DFT results

## CuGa2O4 (I41/amd)
r²SCAN+U results
largest atom-resolved magnetic moment: 0.74 μ_B
magnetic polarization J: 0.00 T
min(E_non-FM) − EFM: -4 meV per magnetic atom

## SnGa₂ZnAs₄ (I-42m, No. 121), (102) slab
r²SCAN results
surface energy σ: 0.7 J m-2

## Mg₂LiSbP (P3m1, No. 156)
r²SCAN, from the optical spectrum results
Drude plasma energy ħω_p: 3.29 eV

## TiCaLi₂O₄ (I-42m, No. 121)
HSE06 results
calculated Eg^dir: 6.25 eV

## O1-NiO₂ (P-3m1, No. 164)
r²SCAN+U results
ΔEf: -0.7 eV/atom

## IrTe₃ (Pnnm, No. 58)
r²SCAN+rVV10 results
volume: 26 Å³ per atom

## Sc₃SbTe₂ (Immm, No. 71), (103) slab
r²SCAN+rVV10 results
WF: 3.5 eV

## Hf₄Rb₄Ge₃O₁₆ (R3m, No. 160), (0001) slab
r²SCAN results
surface energy σ: 0.7 J m-2

## Al₅La₉S₂₁ (R3, No. 146)
r²SCAN, for one domain at 0 K results
magnitude of the longitudinal piezoelectric coefficient d33 along c: 32.3 pC/N

## ordered CsBr₀.₅Cl₂.₅ (P2₁/m, No. 11), (110) slab
r²SCAN+rVV10 results
surface energy σ: 0.2 J m-2

## Au₃PdSb₄ (P-3m1, No. 164)
r²SCAN results
bulk elastic modulus: 96 GPa

## MoZnO₂ (P4₂/mmc, No. 131), temperature: 300
Boltzmann equation in r²SCAN+U results
remark: without scattering by spins
average lattice thermal conductivity at room temperature (r2SCAN+U): 18.8 W/m·K
lowest directional κL at room temperature (r2SCAN+U, phonon BTE): 18.61 W/m·K
κL,max/κL,min at room temperature from the r²SCAN+U phonon BTE: 1.02

## Ti₂Tl₆O₆S (Pmmn, No. 59)
r²SCAN+rVV10 results
volume: 22 Å³ per atom

## Ca₁₀Sr₅Li₂Si₄S₁₈ (P3m1, No. 156)
r²SCAN+rVV10 results
mass density: 2.82 g cm⁻³
energy above the lowest-energy combination of other phases: 52 meV atom⁻¹
atomization energy per atom: 4.87 eV/atom

## V₄Al₂O₁₃ (C2/m, No. 12)
r²SCAN+U results
calculated bandgap: 1.1 eV

## SbTe₄ (R-3m, No. 166), (01-15) slab
r²SCAN+rVV10 results
WF: 4.5 eV

## Ga₂TlNaTe₃ (C2/m, No. 12)
r²SCAN+rVV10 results
mass density: 5.73 g cm⁻³
energy above the lowest-energy combination of other phases: 16 meV atom⁻¹
atomization energy per atom: 2.99 eV/atom

## Ga₃Si₆P₃N₁₆ (P1, No. 1)
r²SCAN results
G: 128 GPa
Young's modulus of elasticity: 322 GPa

## W5MoTe12 (P-62m), temperature: 900, bands: hse06, carriers: electrons, doping: 19
AMSET without the carriers' screening of phonons (r²SCAN's bands fitted to HSE06's, with spin-orbit coupling) results
n-type Seebeck coefficient S (10¹⁹ cm⁻³, 900 K, AMSET): -517 μV/K

## Al₁₁Cu₅Li₁₆ (I-43m, No. 217)
r²SCAN, from the optical spectrum results
Drude plasma energy ħω_p: 5.29 eV

## O3-NaScO2 (R-3m), (10-14) surface
r²SCAN results
ionisation energy: 5.0 eV

## MgNaGeTe₃ (P-31m, No. 162), gap: HSE06, wavelength: 248, thickness: 500
r²SCAN results
calculated Kane energy at the minimum direct band gap: 0.00 eV

## Ti₄ScN₄ (I4/m, No. 87), spin-orbit: if heavy
r²SCAN results
r2SCAN resistivity of a square wire of width 8 nm at room temperature, including any spin-orbit correction: 26.8 micro-ohm cm

## Ti₄ON₃ (Pm-3m, No. 221)
r²SCAN results
r2SCAN resistivity of a square wire of width 8 nm at room temperature, including any spin-orbit correction: 32.2 micro-ohm cm
τ_Drude(300 K): 3.1 fs
electrical resistivity due to phonon scattering at 77 K in the Ziman approximation, using r2SCAN with any correction for spin-orbit interaction: 3.14 micro-ohm cm
Drude plasma frequency calculated with r2SCAN: 7.65 eV
phonon-limited TCR at room temperature (r2SCAN, including any SOC correction): 0.395 % per K
resistivity along the most resistive direction divided by that along the least resistive (r²SCAN, any spin-orbit correction included): 1.00